First-principles data

At the ωB97X-D3(BJ) level, the transition state of the gas-phase protolysis Ir(hfac)(CO)2 + HI → IrI(CO)2 + Hhfac (singlet path, step 2 of 2; Hhfac: hexafluoroacetylacetone (enol), hfac: hexafluoroacetylacetonate) shows a H-O bond distance (bond that forms during the reaction) of 1.88 Å and a Mayer bond order (MBO) of the H–O bond created during the reaction of 0.03.
At the ωB97X-D3(BJ) level, the transition state of the gas-phase silylation Ni(acac)2 + SiH2Cl2 → Ni(SiHCl2)(acac) + Hacac (triplet path; Hacac: acetylacetone (enol), acac: acetylacetonate) shows a H-O distance (forming bond) of 1.21 Å and a Mayer bond order between the bond-forming H and O atoms of 0.40.
At the ωB97X-D3(BJ) level, the product complex of the gas-phase silylation Pt(acac)2 + SiHCl3 → Pt(SiCl3)(acac) + Hacac (singlet; Hacac: acetylacetone (enol), acac: acetylacetonate) shows a H-O bond distance (bond that forms during the reaction) of 0.99 Å and a Mayer bond order (MBO) of the H–O bond created during the reaction of 0.91.
At the ωB97X-D3(BJ) level, the reactant complex of the gas-phase protonolysis Cu(acac)2 + CH3CH(CH3)OH → Cu(CH3CH(CH3)O)(acac) + Hacac (doublet; Hacac: acetylacetone (enol), acac: acetylacetonate) shows a H-O bond distance (bond that forms during the reaction) of 2.66 Å and a Mayer bond order (MBO) of the H–O bond created during the reaction of 0.00.
According to ωB97X-D3(BJ), the gas-phase silylation Ir(acac)(CO)2 + SiHCl3 → Ir(SiCl3)(CO)2 + Hacac (Hacac: acetylacetone (enol), acac: acetylacetonate) (remark: an atom bridges the metal and another atom in the product) has a new H–O bond length in the second product of 1.01 Å and a Mayer bond order (MBO) of the newly formed H–O bond in the second product of 0.86.
At the ωB97X-D3(BJ) level, the transition state of the gas-phase protolysis MoO2(acac)2 + CH3OH → MoO2(CH3O)(acac) + Hacac (singlet path; Hacac: acetylacetone (enol), acac: acetylacetonate) shows a H-O distance (forming bond) of 1.22 Å and a Mayer bond order between the bond-forming H and O atoms of 0.52.
According to ωB97X-D3(BJ), the gas-phase reaction Hf(CH3O)(MeCp)2(CH3) + HOSiH2OSiH2OH → Hf(OSiH2OSiH2OH)(CH3O)(MeCp)(CH3) + MeCpH (second reactant: a molecular model of a pair of neighbouring silanols; surface modeled: silica; MeCpH: 1-methylcyclopentadiene) has a H-O distance (shorter reacting bond in the second reactant) of 0.96 Å, a H-O Mayer bond order (shorter reacting bond in the second reactant) of 0.94 and a H-O distance (longer reacting bond in the second reactant) of 0.97 Å.